Compound; Case; Theory; Remark; Electron affinity [eV]
CdGeCl6; sheet; LDA; -; 5.53
GeBi2Te4; sheet; PBE0@PBE; -; 3.73
MnFeP2Te6; sheet; r²SCAN; -; 4.53
PbBr2; sheet; r2SCAN+rVV10; -; 4.13
SbI3; sheet; LDA; -; 4.08
CdSnO2; sheet, keeping the PbSnO2 lattice; HSE06@PBE; -; 3.13
BiSbTe3; sheet; PBEsol; -; 4.36
Hf2ZrSnS8; sheet; LDA; -; 5.82
AlCl3 (aluminum trichloride); sheet, in-plane strain: +1%, biaxial; r²SCAN; -; 1.98
CrMoO6; sheet; LDA+U; doubtful; 7.70
ordered Hf0.5Zr0.5S2; sheet; MS2; -; 5.18
GaS (gallium monosulfide); sheet, in-plane strain: -3%, biaxial; rev-vdW-DF2; -; 3.66
PtO2; sheet; PBEsol; -; 5.17
Sn2NBr; sheet, in-plane uniaxial ε = +1.6%, ⊥ shortest lattice translation, other dimensions kept constant; HSE06@PBE; -; 4.57
SnPtS4; sheet; HSE06; -; 4.62
SnGeSeTe; sheet, -0.8% uniaxial strain in its plane, at right angles to a shortest lattice vector; LDA; doubtful; 3.48
Sb2Te3 (antimony tritelluride); sheet, in-plane strain: -0.5%, biaxial; PBE+D3(BJ); -; 4.06
GeBi2S2Te2; sheet; WC; doubtful; 4.67
PbSe (lead monoselenide); sheet; LDA; -; 3.48
InGaSe2; sheet, -1.5% biaxial strain in its plane; HSE06; doubtful; 4.02
SnS (stannous sulfide); sheet, uniaxial strain εxx = +0.8%, x ∥ shortest lattice vector; HSE06; -; 2.89
BiSbS3; sheet, +1.6% biaxial strain in its plane; LDA; doubtful; 5.72
WS2; sheet; PBE; -; 3.89
In6Se5S; sheet; LDA; -; 4.39
InSbTe3; sheet; AM05; doubtful; 4.41
Bi5SbTe9; sheet, in-plane strain: -0.5%, biaxial; PBEsol; -; 4.35
SnGeS2Se2; sheet, uniaxial strain εxx = -1%, x ∥ shortest lattice vector; r²SCAN; -; 5.53
BiSbSe3; sheet, uniaxial strain εxx = +1%, x ∥ shortest lattice vector; LDA; doubtful; 5.33
ordered GeS0.5Se0.5; sheet, in-plane strain: +1.2%, biaxial; LDA; -; 3.54
BiInSeTe2; sheet; LDA; doubtful; 5.06
BiSbN2F2; sheet; r2SCAN+rVV10; -; 4.39
HfS2 (hafnium(IV) sulfide); sheet, uniaxial strain εxx = -1%, x ∥ shortest lattice vector; HSEsol; -; 4.99